compound, symmetry, system, functional, result
ZnTiF₆, P-31c, "Hf-for-Ti substitution (Hf_Ti), site fraction 1/6", HSE06 hybrid DFT, computed widest gap near the Fermi level 6.766 eV; computed gap between filled and empty levels 6.766 eV
Ta₂CuAl₅, P4/mmm, "Zn-for-Cu substitution (Zn_Cu), site fraction 1/4", MACE-MPA-0 (machine-learned potential), substitution energy -0.5 eV